DFT results

1. amorphous 1:1:2 indium-gallium-zinc oxide, H atom (neighbours Zn at 1.72 Å (which has 3 O), In at 2.02 Å (5 O); nearest O at 2.49 and 2.64 Å) at an O vacancy with one H 4.3 Å away (charge -1; as H on metal; the missing O was bonded to 2 In and 2 Zn; the metals nearest to the vacant site are In at 1.7 Å, Zn at 1.9 Å, Zn at 2.0 Å, Zn at 2.6 Å and Zn at 3.3 Å): r2SCAN (remark: such values missed their lab check, which had only other elements; a learned potential made the glass; it may ionize in a larger cell; metals trap two of the electrons, and in HSE06 such forms are almost never as stable as charge +1; includes a lasting rearrangement of the glass) quadrupole coupling C_Q of ²H 0.056 MHz, field-gradient asymmetry η 0.14
2. amorphous 2:1:2 indium-gallium-zinc oxide, H atom (neighbours Ga at 1.60 Å (which has 3 O), In at 2.17 Å (4 O); nearest O at 2.74 and 2.76 Å) at an O vacancy holding two H (charge +2; as one H on metal and a hydroxyl; the missing O was bonded to 1 In, 1 Ga and 1 Zn; nearest metals Ga at 1.7 Å, In at 2.3 Å, Zn at 2.4 Å, In at 3.3 Å and Zn at 3.4 Å): HSE06 on r2SCAN geometries (remark: such values missed their lab check, which had only other elements; a learned potential made the glass) quadrupole coupling C_Q of ²H 0.076 MHz, field-gradient asymmetry η 0.11
3. amorphous ternary oxide containing indium and zinc in a mole ratio of 1 to 3, H atom (of a hydroxyl; nearest O at 0.973 and 1.92 Å; its O has In at 2.10 Å (which has 6 O), In at 2.20 Å (5 O), In at 2.32 Å (6 O)) at interstitial H (charge +1; as a hydroxyl; nearest metals Zn at 2.3 Å, In at 2.5 Å, In at 2.5 Å, In at 2.7 Å and In at 2.8 Å): LAK on r2SCAN geometries (remark: such values missed their lab check, which had only other elements; a learned potential made the glass) quadrupole coupling C_Q of ²H 0.269 MHz, field-gradient asymmetry η 0.08